Computed values

## Cs3FeO4 [I222]
r2SCAN+U results
density: 2.76 g/cm³
energy above competing phases: 112 meV/atom

## YMn6Ge2 [I4/mmm]
r2SCAN+rVV10 results
volume: 16.5 Å³/atom

## TlCl [Cmcm]
r2SCAN+rVV10 results
density: 6.78 g/cm³
energy above competing phases: 14 meV/atom
cohesive energy: 3.03 eV/atom
experiment: TlCl (CsCl type, Pm-3m): density 7.018 g/cm³ (298 K, X-ray density); TlCl (Pm-3m): cohesive energy 508 kJ/mol (heats of formation)

## Ca2TiTaO6 [P2_1/m]
r2SCAN+U results
largest atomic moment: 0.66 μB
magnetisation: 0.00 T
lead of parallel spins over the best other order: -6 meV per magnetic atom

## chalcostibite CuSbS2
PBE results
magnetic moment: 0.00 μB/atom

## B2 IrAl
PBE results
density: 13.27 g/cm³
energy above competing phases: -293 meV/atom
cohesive energy: 6.31 eV/atom
states at Fermi level: 0.21 per eV per atom
experiment: density 13.709 g/cm³ (X-ray)

## Ca5Al2As2S5 [P3m1]
HSE06 results
computed band gap: 1.97 eV

## TiH2(BH4) [Pban]
r2SCAN+D4 results
remark: the magnetic order is undecided
largest atomic moment: 0.62 μB
magnetisation: 0.24 T
size of the spin polarisation at Fermi level: 88 %
lead of parallel spins over the best other order: 1 meV per magnetic atom